Simulation summary

Within transition-state theory on optB88-vdW//r²SCAN+rVV10, the reaction O-H* + Hf(NMe2)4 → O-Hf(NMe2)3* + HNMe2 (Hf(NMe2)4 = tetrakis(dimethylamido)hafnium) at a full inhibitor layer of phenylphosphonic acid (bound by PhPO3H2 + OH* → PC6H5O3* + H* + H2O; 3.3 per nm²) on a-HfO2 with an OH site density of 6.7 sites/nm² (1.19 nm² cell, gas at 10 Pa) (remark: not checked against measurements; a lower path may exist; a surface atom is drawn up, over an unknown barrier; one patch of a glass that a learned potential made; with estimated vibrations) is found to have a log10(net TOF / s⁻¹) at 150 °C, without competing reactions of -22.4, a log10(net TOF / s⁻¹) at 250 °C, without competing reactions of -19.1 and a log10(net TOF / s⁻¹) at 350 °C, without competing reactions of -16.9.